InGaZnO4 (amorphous), O atom (bonded to 2 Ga and 1 Zn; 3.18 Å from the defect) at an O vacancy holding one H (charge -1; as H on metal; the missing O was bonded to 1 In, 1 Ga and 1 Zn; nearest metals Ga at 1.4 Å, In at 1.7 Å, Zn at 2.2 Å, Zn at 3.3 Å and In at 3.5 Å)
functional: LAK on r2SCAN geometries
remark: such values missed their lab check; a learned potential made the glass; metals trap two of the electrons, and in HSE06 such forms are almost never as stable as charge +1
¹⁷O C_Q: 3.71 MHz